formula  symmetry  method  modulus of rigidity (G) [GPa]  modulus of elasticity in tension [GPa]
YPaAs2  P4/nmm  r²SCAN  58  145